Calculated properties

crystal, symmetry, system, functional, remark, result
GdAl₂Si₂ (gadolinium aluminum silicide), P3̄m1, "Ca-on-Gd substitution, 1 out of 6", MACE-MPA-0 (machine-learned potential), -, ΔE_sub 0.56 eV
Mg-Rh-Zn compound MgRh₄Zn₃, R3̄m, "(112̄0)-oriented surface, 6.4 Å slab", r2SCAN meta-GGA, -, "near-Fermi-level density of states (DOS, window half-width ≈ 0.2 eV) 0.764 states/eV per atom"
Y-Sc-Cu compound Y₄ScCu₅, P4/mmm, "(101)-oriented surface, 13.3 Å slab", DFT-LDA, doubtful: it includes the strain energy of another functional's geometry, surface energy σ 1.62 J/m2
Si₇GeSn₆, Imm2, "neutral antisite Sn on the Si sublattice (site 5 of 7), calculated in a cell of 28 atoms", HSE06 hybrid DFT, -, calculated width of the largest electronic gap close to E_F 0.302 eV; calculated HOMO-LUMO gap 0.302 eV
Mn-Fe-Ni compound MnFeNi₂, R3m, -, MEAM (force field), without LO-TO splitting, ω_max(Γ) 278 1/cm
V4AgGaC2, P-6m2, "(11-20) surface, 4.3 Å film", r2SCAN meta-GGA, -, surface energy σ 2.48 J/m2
CoPtGe₄ (cobalt platinum germanide), R3̄m, -, r2SCAN-L, -, "near-Fermi-level density of states (DOS, window half-width ≈ 0.4 eV) 0.322 states/eV per atom"
TaSi₂C₃, Cmc2₁, "(010)-oriented surface, 8.5 Å slab", HSE06 hybrid DFT, -, calculated VBM–CBM gap 0.00 eV
Ti-Co-Cu compound Ti₅Co₆Cu, Immm, "(001)-oriented surface, 18.1 Å slab", DFT (PBEsol), -, surface energy σ 2.32 J/m2
ZnInGaSnN₄, Pm, -, MACE-MPA-0 (machine-learned potential), -, mean atomic volume 13.9 Å3/atom
Th-Zn compound ThZn₄, I4/mmm, -, r2SCAN+SOC, -, formation enthalpy -0.33 eV atom⁻¹
SnPtS₂Te₂, P3m1, "Cl-on-S substitution (site 1 of 2), 1 out of 8", vdW-DF3-opt1, -, "near-Fermi-level density of states (DOS, window half-width ≈ 0.4 eV) 0.397 states/eV per atom"